CoCl⁺ formation from gas-phase CoCl2 (e⁻ + CoCl2 → CoCl⁺ + Cl + 2e⁻) by PBE0-D3(BJ)//ωB97X-D3(BJ) (remark: not checked against measurements) -> 0 K thermochemical limit for the reaction 12.84 eV
gas-phase dissociative electron attachment e⁻ + GaMe2(OSiH3) → GaMe2 + SiH3O⁻ by r2SCAN-D4//ωB97X-D3(BJ) (remark: not checked against measurements) -> 0 K thermochemical limit for the reaction 1.63 eV
gas-phase dissociative electron attachment e⁻ + TeMe(CF3) → TeMe⁻ + CF3 by PBE0-D3(BJ)//ωB97X-D3(BJ) (remark: not checked against measurements) -> 0 K thermochemical limit for the reaction 0.54 eV
the gas-phase dissociative ionization e⁻ + MoCl(OH) → Mo(OH) + Cl⁺ + 2 e⁻ by B2GP-PLYP-D3(BJ)//ωB97X-D3(BJ) (remark: not checked against measurements) -> 0 K thermochemical limit for the reaction 17.17 eV
the gas-phase dissociative ionization e⁻ + CHClBr → CHBr + Cl⁺ + 2 e⁻ by ωB97M-V//ωB97X-D3(BJ) (remark: not checked against measurements; a ground state's spin is unsure) -> 0 K thermochemical limit for the reaction 16.64 eV
gas-phase dissociative electron attachment e⁻ + SiF3(hfac) → SiF3 + hfac⁻, hfac: hexafluoroacetylacetonato by PBE0-D3(BJ)//ωB97X-D3(BJ) (remark: not checked against measurements) -> 0 K thermochemical limit for the reaction 0.46 eV
gas-phase dissociative ionization e⁻ + SnH2Et2 → SnH2Et⁺ + C2H5 + 2 e⁻ by B2GP-PLYP-D3(BJ)//ωB97X-D3(BJ) (remark: not checked against measurements) -> 0 K thermochemical limit for the reaction 9.66 eV
AlF(NH2)⁺ formation from gas-phase AlF2(NH2) (e⁻ + AlF2(NH2) → AlF(NH2)⁺ + F + 2e⁻) by r2SCAN-D4//ωB97X-D3(BJ) (remark: not checked against measurements) -> 0 K thermochemical limit for the reaction 14.36 eV